Computed values

| Compound | Symmetry | Theory | Total magnetic moment per atom [μ_B/atom] |
|---|---|---|---|
| Hf1 Pb1 S3 | Pnma, #62 | PBE | 0.00 |
| ScCrS3 | Pnma | r2SCAN | 0.00 |
| Gd1 K1 S6 Zr4 | P-3m1, #164 | r2SCAN | 0.00 |
| Ca1 Ge2 Mn2 | I4/mmm, #139 | PBE | 0.00 |
| Cl1 H4 P1 | P63mc, #186 | r2SCAN+D4 | 0.00 |
| ZrSiO4 | I41/amd | r2SCAN+rVV10 | 0.00 |
| Rh3 Si2 Y1 | P6/mmm, #191 | r2SCAN | 0.00 |
| Al1 Na1 S2 | I-42d, #122 | r2SCAN | 0.00 |
| Ni1 Rh2 Te4 | Fd-3m, #227 | PBE | 0.00 |
| Ba1 P2 Pb1 Se6 | Pc, #7 | r2SCAN+rVV10 | 0.00 |
| Ba1 Te2 Yb1 | R-3m, #166 | PBE | 0.00 |
| Cd1 Mg1 Y2 | Fm-3m, #225 | r2SCAN | 0.07 |